Task: estimate the DFT (PBEsol) result for a neutral missing Ga atom (v_Ga) in SrAg8Ga4 (#12) (relative to the pure elements, supercell of 26 atoms).
Answer: defect formation energy 0.94 eV

Task: estimate the rMS-RPBEl result for a neutral missing Ti atom (v_Ti) (site 2 of 2) in WTi3O8 (#71) (relative to the pure elements, supercell of 36 atoms) (remark: doubtful: it includes the strain energy of another functional's geometry).
Answer: defect formation energy 3.47 eV

Q: What does DFT (PBEsol) give for a neutral missing O atom (v_O) (site 1 of 3) in BiNO4 (#39) (relative to the pure elements, supercell of 48 atoms) (remark: doubtful: it includes the strain energy of another functional's geometry)?
A: The defect formation energy is 3.62 eV.

Q: What does BEEF-vdW give for a neutral missing Fe atom (v_Fe) (next to 2 Co, 2 Fe, 6 Ni and 2 Pt) in Fe3CoPtNi3 (#69) (relative to the pure elements, supercell of 32 atoms) (remark: doubtful: it includes the strain energy of another functional's geometry)?
A: The defect formation energy is 1.38 eV.

Task: estimate the MACE-MPA-0 (machine-learned potential) result for a neutral missing Hf atom (v_Hf) in CrB-type HfPt (24-atom cell, Hf-rich growth conditions).
Answer: defect formation energy 3.20 eV

Task: estimate the hybrid DFT (HSE06) result for a neutral La self-interstitial (La_i) in La2OS2 (#72) (relative to the pure elements, supercell of 30 atoms) (remark: doubtful: it includes the strain energy of another functional's geometry).
Answer: defect formation energy 2.98 eV

Task: estimate the MACE-MPA-0 (machine-learned potential) result for a neutral Al antisite on the Pt site (Al_Pt) in Mo3Co2PtAl2 (#6) (relative to the pure elements, supercell of 32 atoms).
Answer: defect formation energy 1.02 eV

Q: What does hybrid DFT (HSE06) give for a neutral Ni-on-Ga antisite (4-fold site) in SrPtNiGa2 (P4/nmm) (30-atom cell, from the pure elements) (remark: doubtful: it includes the strain energy of another functional's geometry)?
A: The defect formation energy is 1.50 eV.

Q: What does DFT (PBEsol) give for a neutral La antisite on the Al site (La_Al) (site 1 of 4) in SrLa3Al8 (#8) (relative to the pure elements, supercell of 36 atoms)?
A: The defect formation energy is 1.74 eV.

Q: What does PET-OMat-S (machine-learned potential) give for a neutral N antisite on the Si site (N_Si) in Ti4AuSiN2 (#187) (relative to the pure elements, supercell of 32 atoms)?
A: The defect formation energy is 1.43 eV.

Task: estimate the DFT (LDA) result for a neutral S antisite on the Se site (S_Se) in NaSeAsS (#9) (relative to the pure elements, supercell of 32 atoms) (remark: doubtful: it includes the strain energy of another functional's geometry).
Answer: defect formation energy -0.33 eV

Task: estimate the hybrid DFT (HSE06) result for a neutral Al-on-Mg antisite in MgLaGa2Al (I-4m2) (25-atom cell, from the pure elements) (remark: doubtful: it includes the strain energy of another functional's geometry).
Answer: defect formation energy -0.01 eV

Q: What does DFT (PBEsol) give for a neutral Pt antisite on the Ag site (Pt_Ag) in PtAgBi6 (#148) (relative to the pure elements, supercell of 32 atoms)?
A: The defect formation energy is -0.93 eV.

Task: estimate the hybrid DFT (HSE06) result for a neutral Zr antisite on the Mg site (Zr_Mg) in MgZr3O (#221) (relative to the pure elements, supercell of 35 atoms) (remark: doubtful: it includes the strain energy of another functional's geometry).
Answer: defect formation energy -0.87 eV

Q: What does DFT (r2SCAN) give for a neutral O vacancy in CaY2AlO (P4/mmm) (30-atom cell, from the pure elements)?
A: The defect formation energy is 7.34 eV.

Task: estimate the hybrid DFT (HSE06) result for a neutral Ba vacancy in Ba2Pd6SnP (R-3m) (30-atom cell, from the pure elements) (remark: doubtful: it includes the strain energy of another functional's geometry).
Answer: defect formation energy 3.55 eV